Simulation summary

compound; method; shortest distance across the interface [angstrom]; potential step due to the interface dipole [eV]
orthorhombic Ni₂Si (001) deposited on cubic K₃OI (100); r2SCAN+rVV10; 1.65; 4.28